DFT results

According to GGA-PBEsol, Ga2Ni3IrMn2 in P-4m2, no. 115 has a density of states within about 0.2 eV of the Fermi level of 0.575 states/eV per atom, a spin polarisation near the Fermi level of 14.29 %, a largest spin moment on one atom of 3.211 μB, an orbital moment of the most magnetic element of 0.049 μB, a shear modulus (Hill average) of 73.00 GPa and a Young's modulus (Hill average) of 194.5 GPa.
At the GGA-PBEsol level, Fe2YGe2 in I4/mmm, no. 139 (on the lattice of YPt2Ge2) shows a density of states within about 0.2 eV of the Fermi level of 1.239 states/eV per atom, a spin polarisation near the Fermi level of -51.22 % and a largest spin moment on one atom of 2.056 μB.
According to r²SCAN, CmSe2 in Fm-3m has a density of states within about 0.2 eV of the Fermi level of 0.714 states/eV per atom, a mean Fermi velocity of 4.069 10⁵ m/s, a spin polarisation near the Fermi level of 13.33 % and a largest spin moment on one atom of 6.425 μB.
At the TPSS level, MnIr2Si in Fm-3m shows a density of states within about 0.2 eV of the Fermi level of 0.367 states/eV per atom, a mean Fermi velocity of 4.018 10⁵ m/s, a spin polarisation near the Fermi level of 63.24 % and a largest spin moment on one atom of 3.610 μB.
According to HSE, Ga6CoLa in P4/mmm, no. 123 has a density of states within about 0.2 eV of the Fermi level of 0.299 states/eV per atom.
According to SCAN, Nb2Ta6Ti in P-3m1, no. 164 has a density of states within about 0.2 eV of the Fermi level of 1.388 states/eV per atom.
At the TM level, Ti3VB4 in Cm (+1.5% uniaxial strain along [100]) shows a density of states within about 0.2 eV of the Fermi level of 0.475 states/eV per atom.
At the GGA-PBEsol level, In3CuCo4 in P4/mmm, no. 123 shows a density of states within about 0.2 eV of the Fermi level of 0.994 states/eV per atom, a spin polarisation near the Fermi level of -52.76 %, a shear modulus (Hill average) of 52.82 GPa, a Young's modulus (Hill average) of 141.8 GPa, an elastic constant C11 of 165.6 GPa and an elastic constant C12 of 141.7 GPa.